Calculated properties

Within HSE06, intermetallic YMgAl (space group #74) is found to have a theoretical band gap of 0.00 eV. AgIn$_{2}$AsS$_{2}$ (space group #119) was studied in HSE06, where its theoretical band gap equals 0.80 eV.